Computed values

LAK on r²SCAN geometries gives AlP:Be (F-43m, N_Be = 3.8×10²⁰ cm⁻³, 1.56% of Al sites) (periodic array of neutral dopants, at the undoped r2SCAN lattice, no spin-orbit coupling) (remark: the same calculation in HSE06 missed its lab check) an optical effective mass of the holes of 0.688 m_e and a unscreened plasma energy of 0.873 eV.
TASK on r²SCAN geometries predicts that Cd-doped GaAlAs<sub>2</sub> (P-4m2, 6.25% of Al sites substituted, 6.8×10²⁰ cm⁻³) (ordered alloy, periodic array of neutral dopants, at the undoped r2SCAN lattice, no spin-orbit coupling) (remark: the same calculation in HSE06 missed its lab check) has an optical effective mass of the holes of 0.511 m_e and a unscreened plasma energy of 1.36 eV.
LAK on r²SCAN geometries predicts that Si3Ge (P-4m2) with Tl on 3.12% of the Ge sites (3.8×10²⁰ cm⁻³) (ordered alloy, periodic array of neutral dopants, at the undoped r2SCAN lattice, no spin-orbit coupling) (remark: the same calculation in HSE06 missed its lab check; the mass is rough, as the band is strongly mixed) has an optical effective mass of the holes of 0.387 m_e and a unscreened plasma energy of 1.16 eV.
r²SCAN gives 1.4×10²¹ cm⁻³ Cd-doped InAlP<sub>2</sub> (P-4m2 host, In-site dopant fraction 12.5%) (ordered alloy, periodic array of neutral dopants, at the undoped r2SCAN lattice, no spin-orbit coupling) (remark: the same calculation in HSE06 missed its lab check) an optical effective mass of the holes of 0.736 m_e and a unscreened plasma energy of 1.60 eV.